Task: estimate the B1WC result for orthorhombic CaGe2O5.
Answer: calculated widest gap near the Fermi level 4.634 eV and calculated gap between filled and empty levels 4.634 eV

Q: What does HSE12s give for germanium on the oxygen site (Ge_O) (5-fold site) in yttrium monoaluminate [Pnma] (1 in 24)?
A: The calculated widest gap near the Fermi level is 2.594 eV and the calculated gap between filled and empty levels is 2.298 eV.

Q: What does HSE06 hybrid DFT give for a neutral silver monovacancy (V_Ag) in BaLaAgS3 (barium lanthanum silver sulfide) [C2/m] (36-atom cell) (remark: doubtful: the k-mesh, or the interpolation on it, may be too coarse)?
A: The calculated widest gap near the Fermi level is 1.972 eV.

Q: What does HSE06 hybrid DFT give for a neutral oxygen monovacancy (v_O) (next to 5 Mg and 1 Zn) in Mg6VZnO8 (magnesium vanadium zinc oxide) [P4/mmm] (32-atom cell)?
A: The calculated widest gap near the Fermi level is 1.999 eV, the calculated gap between filled and empty levels is 1.999 eV, the net spin moment of the cell is 6 μB and the largest spin moment on one atom is 2.377 μB.